{"compound": "CdSiSeTe2", "system": "sheet, -0.5% uniaxial strain in its plane, at right angles to a shortest lattice vector", "method": "DFT-PBE", "mean nearest-neighbor separation [Å]": 2.777, "distance between the outermost atomic planes [Å]": 6.870, "minimum first-shell distance around Cd [Å]": 2.917, "longest Cd bond length in the first coordination shell [Å]": 2.925, "resulting in-plane strain in the transverse direction [%]": 0.339}
{"compound": "Cu4TiS4", "space_group": "I-42m", "system": "-4.5% biaxial strain in the (001) plane, other dimensions held", "method": "DFT-PBEsol", "mean nearest-neighbor separation [Å]": 2.212, "minimum first-shell distance around Ti [Å]": 2.253, "longest Ti bond length in the first coordination shell [Å]": 2.253}
{"compound": "cubic SnS", "space_group": "Fm-3m, No. 225", "system": "keeping the GeS lattice", "method": "DFT-PBEsol", "mean nearest-neighbor separation [Å]": 2.669, "average nearest-neighbor distance at the 6-coordinate Sn site [Å]": 2.669}
{"compound": "hexagonal Ga2B2N3P", "space_group": "P-6m2, No. 187", "system": "keeping the Al2B2N3P lattice", "method": "rev-vdW-DF2", "mean nearest-neighbor separation [Å]": 1.899, "average nearest-neighbor distance at the 3-coordinate Ga site [Å]": 1.899}
{"compound": "tetragonal Zn7S5Se2", "space_group": "I-4m2, No. 119", "system": "+1.12% [001]/[100] shear strain", "method": "DFT-PBEsol", "mean nearest-neighbor separation [Å]": 2.341, "minimum first-shell distance around Se [Å]": 2.413, "longest Se bond length in the first coordination shell [Å]": 2.423}
{"compound": "tetragonal Ga3In2Sb5", "space_group": "I-4m2, No. 119", "system": "(001)-plane biaxial strain: +2.4%, cell clamped out of plane", "method": "DFT-PBEsol", "mean nearest-neighbor separation [Å]": 2.747, "minimum first-shell distance around Sb [Å]": 2.711, "longest Sb bond length in the first coordination shell [Å]": 2.833}
{"compound": "ScAlO3", "space_group": "R32", "system": "on the lattice of GaAlO3", "method": "DFT-PBEsol", "mean nearest-neighbor separation [Å]": 1.892, "average nearest-neighbor distance at the 6-coordinate Sc site [Å]": 2.043}
{"compound": "monoclinic In3Sb3SeTe8", "space_group": "Cm, No. 8", "system": "(001)-plane biaxial strain: +1.6%, cell clamped out of plane", "method": "PBE+D3(BJ)", "mean nearest-neighbor separation [Å]": 2.948, "minimum first-shell distance around Se [Å]": 2.729, "longest Se bond length in the first coordination shell [Å]": 2.774}
{"compound": "monoclinic PdPt3Si4", "space_group": "Pm, No. 6", "system": "(001)-plane biaxial strain: -2.4%, cell clamped out of plane", "method": "DFT-PBE", "mean nearest-neighbor separation [Å]": 2.422, "minimum first-shell distance around Pd [Å]": 2.422, "longest Pd bond length in the first coordination shell [Å]": 2.881}
{"compound": "trigonal GeBi4Te7", "space_group": "P-3m1, No. 164", "system": "+3.6% [11-20] uniaxial strain, lateral dimensions fixed", "method": "rev-vdW-DF2", "mean nearest-neighbor separation [Å]": 3.084, "minimum first-shell distance around Te [Å]": 3.027, "longest Te bond length in the first coordination shell [Å]": 3.315}
{"compound": "orthorhombic W2ZrN3", "space_group": "Immm, No. 71", "system": "keeping the ZrTi2N3 lattice", "method": "DFT-r2SCAN", "mean nearest-neighbor separation [Å]": 2.150, "average nearest-neighbor distance at the 6-coordinate W site [Å]": 2.162}
{"compound": "monoclinic BaSO3", "space_group": "P21/m, No. 11", "system": "keeping the PbSO3 lattice", "method": "DFT-PBEsol", "mean nearest-neighbor separation [Å]": 1.759, "average nearest-neighbor distance at the 9-coordinate Ba site [Å]": 2.732}
{"compound": "orthorhombic Sn2VSrSi2", "space_group": "Amm2, No. 38", "system": "keeping the SrTiSn2Si2 lattice", "method": "DFT-PBEsol", "mean nearest-neighbor separation [Å]": 2.730, "average nearest-neighbor distance at the 7-coordinate V site [Å]": 2.975}
{"compound": "layered TiLiO2", "system": "keeping the LiGaO2 lattice", "method": "DFT-PBEsol", "mean nearest-neighbor separation [Å]": 2.057, "average nearest-neighbor distance at the 6-coordinate Ti site [Å]": 2.044}
{"compound": "CuAu-ordered InGaSb2", "space_group": "P-4m2", "system": "+2% biaxial strain in the (001) plane, other dimensions held", "method": "DFT-PBEsol", "mean nearest-neighbor separation [Å]": 2.744, "minimum first-shell distance around Sb [Å]": 2.714, "longest Sb bond length in the first coordination shell [Å]": 2.834}
{"compound": "trigonal Ga2MgLiGe2", "space_group": "P3m1, No. 156", "system": "+4.5% [0001]/[1-100] shear strain", "method": "DFT-PBEsol", "mean nearest-neighbor separation [Å]": 2.664, "minimum first-shell distance around Li [Å]": 2.786, "longest Li bond length in the first coordination shell [Å]": 3.306}
{"compound": "rhombohedral NbTaLi2O6", "space_group": "R3, No. 146", "system": "+2.4% [1-100] uniaxial strain, lateral dimensions fixed", "method": "DFT-PBEsol", "mean nearest-neighbor separation [Å]": 1.936, "minimum first-shell distance around Li [Å]": 2.056, "longest Li bond length in the first coordination shell [Å]": 2.323}
{"compound": "MoH", "space_group": "P42/mmc", "system": "on the lattice of TiH", "method": "DFT-PBEsol", "mean nearest-neighbor separation [Å]": 1.849, "average nearest-neighbor distance at the 4-coordinate Mo site [Å]": 1.849}
{"compound": "trigonal Ga2InAlO6", "space_group": "P-3m1, No. 164", "system": "(0001)-plane biaxial strain: +1%, cell clamped out of plane", "method": "DFT-PBEsol", "mean nearest-neighbor separation [Å]": 1.973, "minimum first-shell distance around Ga [Å]": 1.873, "longest Ga bond length in the first coordination shell [Å]": 2.001}
{"compound": "tetragonal SnHfSr2O6", "space_group": "P4/mmm, No. 123", "system": "keeping the Sr2TiSnO6 lattice", "method": "DFT-PBEsol", "mean nearest-neighbor separation [Å]": 2.147, "average nearest-neighbor distance at the 6-coordinate Hf site [Å]": 1.998}
{"compound": "orthorhombic ZrHf4N5", "space_group": "Immm, No. 71", "system": "(001)-plane biaxial strain: +1.5%, cell clamped out of plane", "method": "DFT-r2SCAN", "mean nearest-neighbor separation [Å]": 2.262, "minimum first-shell distance around Hf [Å]": 2.236, "longest Hf bond length in the first coordination shell [Å]": 2.299}
{"compound": "trigonal SnTe2", "space_group": "P-3m1, No. 164", "system": "keeping the PtTe2 lattice", "method": "PBE+D3(BJ)", "mean nearest-neighbor separation [Å]": 2.837, "average nearest-neighbor distance at the 6-coordinate Sn site [Å]": 2.837}
{"compound": "monoclinic SnGeSi4N8", "space_group": "Pm, No. 6", "system": "(001)-plane biaxial strain: +2.4%, cell clamped out of plane", "method": "DFT-PBE", "mean nearest-neighbor separation [Å]": 1.792, "minimum first-shell distance around Sn [Å]": 1.973, "longest Sn bond length in the first coordination shell [Å]": 2.059}
{"compound": "orthorhombic MoO3", "space_group": "Ama2, No. 40", "system": "keeping the CrO3 lattice", "method": "r2SCAN+D3(BJ)", "remark": "doubtful", "mean nearest-neighbor separation [Å]": 1.735}
{"compound": "MnBr2", "system": "ultrathin sheet", "method": "DFT-PBE", "mean nearest-neighbor separation [Å]": 2.704, "distance between the outermost atomic planes [Å]": 3.018, "unit-cell edge length a [Å]": 3.886, "average nearest-neighbor distance at the 4-coordinate Mn site [Å]": 2.704}
{"compound": "hexagonal Ru3LaSi2", "space_group": "P6/mmm, No. 191", "system": "(0001)-plane biaxial strain: -2.4%, cell clamped out of plane", "method": "DFT-PBEsol", "mean nearest-neighbor separation [Å]": 2.519, "minimum first-shell distance around Ru [Å]": 2.388, "longest Ru bond length in the first coordination shell [Å]": 2.388}
{"compound": "TiCoIrAl", "space_group": "Pmmm", "system": "+2% biaxial strain in the (010) plane, other dimensions held", "method": "DFT-PBE", "mean nearest-neighbor separation [Å]": 2.627, "minimum first-shell distance around Al [Å]": 2.627, "longest Al bond length in the first coordination shell [Å]": 2.897}
{"compound": "rhombohedral Sb", "system": "(0001)-plane biaxial strain: +3.6%, cell clamped out of plane", "method": "DFT-PBE", "mean nearest-neighbor separation [Å]": 3.004, "minimum first-shell distance around Sb [Å]": 3.004, "longest Sb bond length in the first coordination shell [Å]": 3.004}
{"compound": "B1 LiCl", "system": "-2% (001) biaxial strain", "method": "DFT-r2SCAN", "remark": "doubtful", "mean nearest-neighbor separation [Å]": 2.490, "minimum first-shell distance around Li [Å]": 2.490, "longest Li bond length in the first coordination shell [Å]": 2.587, "strain perpendicular to the (001) plane [%]": 1.803}
{"compound": "monoclinic Ge2SiN4", "space_group": "P21/m, No. 11", "system": "+3% [001] uniaxial strain, lateral dimensions fixed", "method": "DFT-PBE", "mean nearest-neighbor separation [Å]": 1.804, "minimum first-shell distance around Ge [Å]": 1.851, "longest Ge bond length in the first coordination shell [Å]": 1.898}
{"compound": "CdZnO2", "space_group": "Cm", "system": "on the lattice of MgZnO2", "method": "DFT-PBE", "mean nearest-neighbor separation [Å]": 1.977, "average nearest-neighbor distance at the 4-coordinate Cd site [Å]": 2.153}
{"compound": "Ba2ZrTiO6", "space_group": "P4/mmm", "system": "+3% uniaxial strain along [001], other dimensions held", "method": "DFT-r2SCAN", "mean nearest-neighbor separation [Å]": 2.202, "minimum first-shell distance around O [Å]": 1.993, "longest O bond length in the first coordination shell [Å]": 2.212}